Calculated properties

Formula & Symmetry & Functional & Result \\
\hline
CaNiZnGe2 & No. 119 & r2SCAN meta-GGA & colour CIELAB (L*) 70; colour CIELAB (a*) 0.00; colour CIELAB (b*) -11; colour CIELAB (C*) 11 \\
InB3O6 & No. 5 & r2SCAN meta-GGA & hole mass (along c) 2.0 m_e; hole mass (along b) 4.1 m_e; hole mass (normal to the bc plane) 4.9 m_e \\
Na2ZrMo3O12 & No. 15 & r2SCAN meta-GGA & electron density of states mass 4.5 m_e; effective density of conduction states at 300 K 2.4e+20 per cm³; distance to the next conduction band 0.17 eV; hole mass 6.4 m_e; hole density of states mass 6.9 m_e; effective density of valence states at 300 K 4.6e+20 per cm³ \\
SrLa2HfO6 & R3 & r2SCAN meta-GGA & field gradient Vzz (Sr) 5.48 ×10²¹ V/m²; field gradient's asymmetry (Sr) 0.00; quadrupole coupling size (Sr) 40.4 MHz; highest NQR line (Sr) 6.74 MHz; field gradient Vzz (Hf) 6.73 ×10²¹ V/m²; field gradient's asymmetry (Hf) 0.00 \\
GdUH2I4 & No. 187 & r2SCAN+rVV10 & formation energy -1.21 eV per atom \\
Pd2PtSb & No. 123 & r2SCAN meta-GGA & reflectance (450 nm) 59 %; reflectance (550 nm) 63 %; reflectance (633 nm) 63 %; reflectance (650 nm) 63 % \\
CaCu3Mn3RuO12 & No. 148 & r2SCAN+U & field gradient Vzz (Ca) 0.75 ×10²¹ V/m²; field gradient's asymmetry (Ca) 0.00; quadrupole coupling size (Ca) 0.742 MHz; highest NQR line (Ca) 0.159 MHz; field gradient Vzz (Cu) -9.35 ×10²¹ V/m²; field gradient's asymmetry (Cu) 0.18 \\
Fr2Fe3F8 & No. 12 & r2SCAN+U & sizes of spin moments (with spin-orbit coupling, Fe) 3.47 μB; net spin moment (with spin-orbit coupling) 11.99 μB per formula unit \\
TlVAsI6 & No. 149 & r2SCAN+U+rVV10 & mean Bader basin volume (Tl) 32.6 Å³; mean Bader basin volume (V) 13.3 Å³; mean Bader basin volume (As) 18.5 Å³; mean Bader basin volume (I) 46.5 Å³ \\
InSn2Se3 & I4/mmm & r2SCAN+rVV10 & states at the Fermi level per eV per atom of its element (In 5s) 0.45; states at the Fermi level per eV per atom of its element (In 5p) 0.13; states at the Fermi level per eV per atom of its element (Sn 5s) 0.027; states at the Fermi level per eV per atom of its element (Sn 5p) 0.083; states at the Fermi level per eV per atom of its element (Se 4p) 0.16 \\
Ti3SnO8 & No. 71 & r2SCAN shifted to the HSE06 gap & onset of direct absorption at 1 per μm 3.94 eV; calculated onset above band gap 0.56 eV; onset of direct absorption at 10 per μm 4.44 eV; direct absorption at 589 nm 0.00 per μm; efficiency of an ideal solar cell 0.5 μm thick by direct absorption 0.2 % \\
LiWCl6 & No. 1 & r2SCAN+U+rVV10 & electron mass within layers 6.6 m_e; electron density of states mass 3.3 m_e; effective density of conduction states at 300 K 1.5e+20 per cm³; distance to the next conduction band of its spin 0.01 eV; distance to the conduction bottom of the other spin 0.17 eV; hole mass 12 m_e \\